First-principles data

Q: What does r²SCAN give for La₂PI₂ (P3̄m1)?
A: The average in-plane plasma frequency (r2SCAN) is 3.29 eV.

Task: estimate the r²SCAN result for ZrCl (R-3m).
Answer: average in-plane plasma frequency (r2SCAN) 1.40 eV